{"compound": "(100) SnRhMg2SbO8 surface", "space_group": "C2", "system": "slab: large", "method": "the study of adsorption in HSE06+D4 (starting from r2SCAN's structures)", "OH adsorption energy (HSE06+D4) [eV]": 1.75}